[r²SCAN] Pt4SnGe [C2/c], Sn-119 Moessbauer spectrometry: isomer shift against CaSnO3 or SnO2 (Sn) = 1.64 mm/s, quadrupole splitting (Sn) = -1.68 mm/s, field gradient Vzz (Sn) = 20.2 ×10²¹ V/m², field gradient's asymmetry (Sn) = 0.19
[r²SCAN] Ba2Zn2Sn [Cmmm], 119Sn Mössbauer spectrum: isomer shift against CaSnO3 or SnO2 (Sn) = 2.11 mm/s, quadrupole splitting (Sn) = 1.59 mm/s, field gradient Vzz (Sn) = -18.8 ×10²¹ V/m², field gradient's asymmetry (Sn) = 0.35
[r²SCAN] Mg2ZrSn [P4/mmm], Sn-119 Moessbauer spectrometry: isomer shift against CaSnO3 or SnO2 (Sn) = 1.69 mm/s, quadrupole splitting (Sn) = -1.20 mm/s, field gradient Vzz (Sn) = 14.5 ×10²¹ V/m², field gradient's asymmetry (Sn) = 0.01
[r²SCAN] ZnGa2Sn [Cmcm], Sn-119 Moessbauer spectrometry: isomer shift against CaSnO3 or SnO2 (Sn) = 2.93 mm/s, quadrupole splitting (Sn) = -0.08 mm/s, field gradient Vzz (Sn) = 1.00 ×10²¹ V/m², field gradient's asymmetry (Sn) = 0.08
[r²SCAN] BaGa2Sn2 [I4/mmm], Sn-119 Moessbauer spectrometry: isomer shift against CaSnO3 or SnO2 (Sn) = 1.98 mm/s, quadrupole splitting (Sn) = -0.33 mm/s, field gradient Vzz (Sn) = 3.95 ×10²¹ V/m², field gradient's asymmetry (Sn) = 0.00
[r2SCAN+rVV10] Rb3Bi3SnS8 [R-3m], Sn-119 Moessbauer spectrometry: isomer shift against CaSnO3 or SnO2 (Sn) = 1.07 mm/s, quadrupole splitting (Sn) = -0.10 mm/s, field gradient Vzz (Sn) = 1.24 ×10²¹ V/m², field gradient's asymmetry (Sn) = 0.00
[r²SCAN] Ni2SnS3 [P-3m1], 119Sn Mössbauer spectrum: isomer shift against CaSnO3 or SnO2 (Sn) = 3.10 mm/s, quadrupole splitting (Sn) = 0.98 mm/s, field gradient Vzz (Sn) = -11.8 ×10²¹ V/m², field gradient's asymmetry (Sn) = 0.04
[r2SCAN+rVV10] TiSnSe3 [Pnma], Sn-119 Moessbauer spectrometry: isomer shift against CaSnO3 or SnO2 (Sn) = 3.27 mm/s, quadrupole splitting (Sn) = 0.87 mm/s, field gradient Vzz (Sn) = -10.0 ×10²¹ V/m², field gradient's asymmetry (Sn) = 0.50
[r²SCAN] Mg2Fe3Sn [R-3m], Sn-119 Moessbauer spectrometry: isomer shift against CaSnO3 or SnO2 (Sn) = 1.60 mm/s, quadrupole splitting (Sn) = 1.44 mm/s, field gradient Vzz (Sn) = -17.4 ×10²¹ V/m², field gradient's asymmetry (Sn) = 0.00
[r²SCAN] Li2AuSn2 [I4_1/amd], Sn-119 Moessbauer spectrometry: isomer shift against CaSnO3 or SnO2 (Sn) = 2.00 mm/s, quadrupole splitting (Sn) = -0.78 mm/s, field gradient Vzz (Sn) = 8.66 ×10²¹ V/m², field gradient's asymmetry (Sn) = 0.72
[r²SCAN] La2Co2SnGeC [Cm], Sn-119 Moessbauer spectrometry: isomer shift against CaSnO3 or SnO2 (Sn) = 1.87 mm/s, quadrupole splitting (Sn) = -1.12 mm/s, field gradient Vzz (Sn) = 11.9 ×10²¹ V/m², field gradient's asymmetry (Sn) = 0.93
[r2SCAN+rVV10] Au3Sn2Sb2 [C2/m], 119Sn Mössbauer spectrum: isomer shift against CaSnO3 or SnO2 (Sn) = 2.47 mm/s, quadrupole splitting (Sn) = -0.80 mm/s, field gradient Vzz (Sn) = 9.67 ×10²¹ V/m², field gradient's asymmetry (Sn) = 0.08
[r2SCAN+rVV10] AgSn2Se4 [Fd-3m], 119Sn Mössbauer spectrum: isomer shift against CaSnO3 or SnO2 (Sn) = 2.15 mm/s, quadrupole splitting (Sn) = 0.11 mm/s, field gradient Vzz (Sn) = -1.39 ×10²¹ V/m², field gradient's asymmetry (Sn) = 0.00
[r²SCAN] PrSn3 [Pm-3m], Sn-119 Moessbauer spectrometry: isomer shift against CaSnO3 or SnO2 (Sn) = 2.50 mm/s, quadrupole splitting (Sn) = -1.34 mm/s, field gradient Vzz (Sn) = 16.1 ×10²¹ V/m², field gradient's asymmetry (Sn) = 0.00
[r²SCAN] SnSO4 [P2_1/c], Sn-119 Moessbauer spectrometry: isomer shift against CaSnO3 or SnO2 (Sn) = 3.84 mm/s, quadrupole splitting (Sn) = 1.48 mm/s, field gradient Vzz (Sn) = -17.8 ×10²¹ V/m², field gradient's asymmetry (Sn) = 0.07
[r²SCAN] Y2InSn [Amm2], 119Sn Mössbauer spectrum: isomer shift against CaSnO3 or SnO2 (Sn) = 1.81 mm/s, quadrupole splitting (Sn) = 0.76 mm/s, field gradient Vzz (Sn) = -9.19 ×10²¹ V/m², field gradient's asymmetry (Sn) = 0.02
[r²SCAN] Sr2Ir4SnGe3 [P-4m2], 119Sn Mössbauer spectrum: isomer shift against CaSnO3 or SnO2 (Sn) = 1.62 mm/s, quadrupole splitting (Sn) = 0.95 mm/s, field gradient Vzz (Sn) = -11.4 ×10²¹ V/m², field gradient's asymmetry (Sn) = 0.00
[r²SCAN] MgPt6Sn [P4/mmm], Sn-119 Moessbauer spectrometry: isomer shift against CaSnO3 or SnO2 (Sn) = 1.51 mm/s, quadrupole splitting (Sn) = -0.13 mm/s, field gradient Vzz (Sn) = 1.57 ×10²¹ V/m², field gradient's asymmetry (Sn) = 0.00
[r²SCAN] Zr3SnO [Cmcm], 119Sn Mössbauer spectrum: isomer shift against CaSnO3 or SnO2 (Sn) = 1.68 mm/s, quadrupole splitting (Sn) = 0.63 mm/s, field gradient Vzz (Sn) = -6.82 ×10²¹ V/m², field gradient's asymmetry (Sn) = 0.87
[r²SCAN] Mg6In5Sn [Immm], Sn-119 Moessbauer spectrometry: isomer shift against CaSnO3 or SnO2 (Sn) = 2.35 mm/s, quadrupole splitting (Sn) = 0.66 mm/s, field gradient Vzz (Sn) = -7.95 ×10²¹ V/m², field gradient's asymmetry (Sn) = 0.03
[r²SCAN] RhSnSbO6 [P42nm], 119Sn Mössbauer spectrum: isomer shift against CaSnO3 or SnO2 (Sn) = 0.13 mm/s, quadrupole splitting (Sn) = -0.51 mm/s, field gradient Vzz (Sn) = 5.36 ×10²¹ V/m², field gradient's asymmetry (Sn) = 0.95
[r²SCAN] Cu2SnGeAs4 [I-4], Sn-119 Moessbauer spectrometry: isomer shift against CaSnO3 or SnO2 (Sn) = 2.02 mm/s, quadrupole splitting (Sn) = 0.06 mm/s, field gradient Vzz (Sn) = -0.66 ×10²¹ V/m², field gradient's asymmetry (Sn) = 0.00
[r2SCAN+rVV10] Fr3Sn2Br9 [P-3m1], Sn-119 Moessbauer spectrometry: isomer shift against CaSnO3 or SnO2 (Sn) = 2.46 mm/s, quadrupole splitting (Sn) = 0.27 mm/s, field gradient Vzz (Sn) = -3.21 ×10²¹ V/m², field gradient's asymmetry (Sn) = 0.00
[r²SCAN] YCrSnO6 [Cc], Sn-119 Moessbauer spectrometry: isomer shift against CaSnO3 or SnO2 (Sn) = 0.20 mm/s, quadrupole splitting (Sn) = 0.82 mm/s, field gradient Vzz (Sn) = -9.46 ×10²¹ V/m², field gradient's asymmetry (Sn) = 0.54